First-principles data

1. NaCmSe2 [R-3m]: r2SCAN+rVV10 largest on-site spin moment (sphere-integrated) 6.75 Bohr magnetons
2. TaNbPtAu [P4mm]: DFT (r2SCAN) maximum ρλ over the transport axes 24.2 ×10⁻¹⁶ Ω m²
3. SrUF6 [Fm-3m]: hybrid DFT (HSE06) theoretical smallest direct gap 3.62 eV
4. NiH3IO6·6H2O [Pc]: r2SCAN+rVV10 fully spin-polarised energy range at the top of the valence band 0.30 eV, width of the fully spin-polarized energy window above the CBM 0.01 eV